{"compound": "CuScSeTe", "space_group": "R3m", "system": "uniaxial strain ε = -3% along [11-20]", "method": "HSE06 hybrid DFT", "calculated direct band gap [eV]": 1.432}
{"compound": "AlS2", "space_group": "P-1", "system": "same cell size and shape as GaS2", "method": "rev-vdW-DF2", "calculated direct band gap [eV]": 1.652}
{"compound": "InGa5AsSb5", "space_group": "P3m1", "method": "r²SCAN0", "calculated direct band gap [eV]": 1.359}
{"compound": "C2H7ClN4O5", "space_group": "P21/c", "system": "at 2 GPa", "method": "rVV10", "calculated direct band gap [eV]": 4.768}